First-principles data

| Crystal | System | Functional | Remark | Result |
|---|---|---|---|---|
| H-passivated Si(110) with a single H bonded to every outermost Si atom | reaction Si-H* + SiH3Cl → Si-SiH3* + HCl, supercell area of 1.25 nm² | r2SCAN+rVV10 | this method missed its lab check on barriers | barrier height measured from the adsorbed state 2.24 eV; apparent barrier (transition state vs. separated reactants) 2.03 eV |
| amorphous SiO₂ with a surface OH concentration of 4.1 × 10¹⁴ cm⁻² | etch step (*O)2SiF2 + CH3F(g) → (*O)SiF3 + *OCH3 (CH3F breaking the Si-O back bond; once the site has reacted with 1 HF), 1.45 nm² slab cell, reaction at the Si with starting bonds of 1.57 and 1.58 Å to F and 1.60 and 1.61 Å to O, of which the 1.61 Å one is cleaved | HSE06-D3(BJ)//r2SCAN+rVV10 with a ωB97M-V cluster correction | r2SCAN+rVV10 missed its lab check on barriers; one patch of a glass that a learned potential made; one site of one small amorphous model; the surface is metastable, as it has a lower form | barrier height ΔE‡ above the adsorbed pre-reaction complex 2.47 eV; E(TS) − E(separated reactants) 2.10 eV; reverse activation energy 2.53 eV; overall barrier height (largest energy of any state relative to any preceding state) 2.47 eV |